We ran PBE on an ordered Zr0.5Ti0.5N(100) slab [C2/m] (slab thickness = 6.7 Å) and found that its mean nearest-neighbour distance is 2.127 Å, its distance between the top and bottom atomic planes of the slab is 4.618 Å and its minimum nearest-neighbour distance is 2.018 Å.
We ran LDA on a Zn2CdTe3(11-20) slab [P3m1] (slab thickness = 6.5 Å) and found that its mean nearest-neighbour distance is 2.596 Å, its distance between the top and bottom atomic planes of the slab is 4.994 Å and its minimum nearest-neighbour distance is 2.548 Å.